| crystal | symmetry | case | theory | remark | result | observed |
|---|---|---|---|---|---|---|
| reactant complex of the gas-phase ligand exchange Si(CH3)3(N(CH3)2) + BH3 → SiH(CH3)2(N(CH3)2) + BH2CH3 | - | singlet | PBE0-D3(BJ)//ωB97X-D3(BJ) | not checked against measurements | enthalpy relative to the separated reactants at 298 K -147.0 kJ/mol | - |
| surface reaction MoO₂Br₂(ads) + Zn(ads) → MoO₂Br(ads) + ZnBr(ads) on Mo(110) bearing 14.3 preadsorbed Zn per nm² | - | 1.12 nm² cell | harmonic transition-state theory on RPBE//rev-vdW-DF2 | the barrier may be too low, as DFT didn't follow the whole path; DFT didn't follow the whole path; may be too fast, as any rise to the separated fragments isn't counted | log10 k_fwd (s⁻¹ per site, unit coverages) at 200 °C 12.2; log10 k_fwd (s⁻¹ per site, unit coverages) at 300 °C 12.3; log10 k_fwd (s⁻¹ per site, unit coverages) at 400 °C 12.4 | - |
| (101) surface of α-cristobalite SiO₂ with a single-silanol density of 4.9 nm⁻² | - | etch step (*O)3Si(OH) + H2O(g) + NH3(g) → (*O)2Si(OH)2 + *OH + NH3(g) (H2O breaking the Si-O back bond, with NH3 as the proton's relay), 1.63 nm² cell | HSE06-D3(BJ)//r2SCAN+rVV10 with a ωB97M-V cluster correction | r2SCAN+rVV10 missed its lab check on barriers; a better way to the gas may need less | largest forward energy span between any two states of the reaction profile, including desorption 1.47 eV | - |
| clean (100) surface of TiN | - | reaction MeSO3H → O3SMe* + H* (by O-H scission, with the H going to the surface's N; MeSO3H = methanesulfonic acid), 1.16 nm² cell | optB88-vdW//r2SCAN+rVV10 | not checked against measurements; its electronic state is in doubt | energy of the adsorbed products relative to the separated reactants -2.27 eV | - |
| gas-phase reaction MoOF4 + Si(OH)2(OSiH3)2 → MoO(OSi(OH)(OSiH3)2)F3 + HF | - | second reactant: a molecular model of a geminal silanol; surface modeled: silica | ωB97X-D3(BJ) (ωB97X-V for some structures) | - | singlet TS entropy relative to isolated reactants (T = 298 K, p = 1 bar) -187.0 J/(mol K); zero-point vibrational energy contribution to the enthalpy of activation from separated reactants along the singlet path -5.2 kJ/mol | - |
| titanium silicide Ti₅Si₃ | No. 193 | (101̄0) surface plane, outer planes as cut: Ti2Si2/Ti2/Ti2/Si2 at depths of 0.0/1.6/2.2/2.5 Å | RPBE//rev-vdW-DF2 | not checked against measurements | work function φ 3.8 eV | Ti5Si3 (P63/mcm): work function 3.71 eV |
| H-passivated GaN(0001), except at the reaction site | - | reaction In(CH3)3(g) + NH2* → NH(In(CH3)2)* + CH4(g) (exchange with a surface group; the two bonds swap partners) at a surface Ga atom, H on three top atoms in four, a neighbouring Ga bears H, 1.05 nm² cell | transition-state theory on rev-vdW-DF2//r2SCAN+rVV10 | not checked against measurements; a higher saddle may lie on the way; the saddle covers only a later part of the step; the surface rearranged as it relaxed | decadic logarithm of the rate per available site in 1/s, from the gas phase over the barrier, at 1 Torr and 700 °C 3.1; decadic logarithm of the rate per available site in 1/s, from the gas phase over the barrier, at 1 Torr and 900 °C 2.6; decadic logarithm of the rate per available site in 1/s, from the gas phase over the barrier, at 1 Torr and 1100 °C 2.2; log10[k(700 °C)/s⁻¹], starting from an intermediate 4.8; log10[k(900 °C)/s⁻¹], starting from an intermediate 6.3; log10[k(1100 °C)/s⁻¹], starting from an intermediate 7.3 | - |
| loss of one F atom from adsorbed SiHF₂ to the surface, forming SiHF* and F*, on Si-terminated TaSi₂(101̄2) | - | - | harmonic transition-state theory on RPBE//rev-vdW-DF2 | the surface itself rearranges | log10 of the forward rate constant in s⁻¹ at 200 °C 9.2; log10 of the forward rate constant in s⁻¹ at 300 °C 9.8; log10 of the forward rate constant in s⁻¹ at 400 °C 10.2; log10 of the reverse rate constant in s⁻¹ at 300 °C, per site at unit coverages 9.2 | - |
| TiN(100) (bare) vs. a-Si₃N₄ (NH₂: 4.3 nm⁻², NH: 4.3 nm⁻²) | - | initial uptake of RuO4 after the inhibitor butylamine (100 Pa; a layer with a one-molecule gap in each cell wherever it stays), precursor at 10 Pa | transition-state theory on rev-vdW-DF2//r2SCAN+rVV10 (no better than guessing on published processes) | this method missed its lab check on sticking probabilities; first steps on ideal surfaces, not a film's selectivity; one patch of a glass that a learned potential made; the slab has a lower form; this approach missed its lab check on selectivity; uptake on Si3N4 is rough; uptake on TiN(100) is rough | log10 of the uptake rate on TiN(100) over that on Si₃N₄ at 150 °C 9.5; log10 of the uptake rate on TiN(100) over that on Si₃N₄ at 250 °C 9.0 | - |
| otherwise clean silicon (001)-2×1 surface with one carbon atom just beneath the site | - | reaction SiH3* → SiH2* + H* (decomposition of an adsorbed fragment; the group's H moves to a surface Si atom that is three or more bonds from its site, and its Si atom bonds to a surface Si atom that is two bonds from its site) at the two atoms of one dimer (Si-SiH3 and Si-H), 2.36 nm² cell | r2SCAN+rVV10 | a state with two lone dangling bonds may have a lower, spin-polarized form | product-state bond length of the newly formed H–Si bond 1.49 Å; Si–Si distance for the bond formed in the reaction, in the product 2.38 Å | - |
| amorphous indium gallium oxide (In:Ga = 1:2 in atomic ratio) with interstitial oxygen | - | at a site where it rests at charge 0 as a peroxide ion, with O bonded to Ga at 1.93 Å, In at 2.58 Å, and O bonded to In at 2.09 Å, In at 2.22 Å | DD-PBE0 | a learned potential made the glass; not checked against measurements, and a related check on crystals missed; a single hole may be bound too weakly; one site in one model | trap depth Ec − Et (0/-) 0.92 eV; trap depth Ec − Et (-/2-) 2.00 eV; acceptor ionization energy (0/-) 2.87 eV; trap level Et − Ev (-/2-) 1.80 eV | - |
| gas-phase reaction of RhCl(CO)₂ with Si₂H₆ giving the oxidative-addition product Rh(SiH₃)₂Cl(CO)₂ | - | - | CCSD(T)//ωB97X-D3(BJ) | the same calculation in ωB97M-V missed its lab check on transition metals' reaction enthalpies | ΔH of reaction at 298 K -127.1 kJ/mol | - |
| normal Si-Si linkage near the interface of Si-lattice-matched strained Si₀.₇₅Ge₀.₂₅(001) with SiO₂ | - | 1.6 Å into the Si0.75Ge0.25 from interface 1, total charge 0, reaction: Si-Si + H2 → Si-H + H-Si | HISS | one path at one site in one model; the reactants have a lower arrangement; not checked against measurements | ΔE‡ (forward) 1.87 eV; reaction energy -0.05 eV | - |
| bare W(110) surface | - | reaction [O]* + Mo(CO)6 → [O]Mo(CO)5* + CO at a full inhibitor layer of CF3COOH (bound by CF3COOH → C2OF3* + O* + ½ H2; 3.4 per nm²), 1.48 nm² cell, gas at 10 Pa | transition-state theory on optB88-vdW//r2SCAN+rVV10 | not checked against measurements; no saddle was found; the products lie above the transition state; with estimated vibrations | lg of the reactive collision probability at the surface at 250 °C -10.8 | - |
| amorphous In-Ga-Zn oxide (In:Ga:Zn = 2:1:1) | - | O atom (bonded to 3 In and 1 Ga; 2.87 Å from the defect) at an O vacancy (charge +2; the missing O was bonded to 2 In and 1 Ga; nearest metals In at 2.2 Å, Ga at 2.9 Å, Zn at 3.2 Å, In at 3.4 Å and Ga at 3.8 Å) | LAK on r2SCAN geometries | such values missed their lab check; a learned potential made the glass | ¹⁷O NMR quadrupolar coupling parameter C_Q -3.36 MHz | - |
| wz-Al₀.₆₇Sc₀.₃₃N with a cation-site Ga concentration of 8.33% | - | (0001) film at +3% biaxial strain, one quasi-random Al28Sc16Ga4N48 cell, single domain | PBEsol | not checked against measurements | elastic modulus C11 273 GPa; elastic modulus C12 136 GPa; elastic modulus C13 129 GPa; elastic modulus C33 122 GPa; elastic modulus C44 116 GPa | - |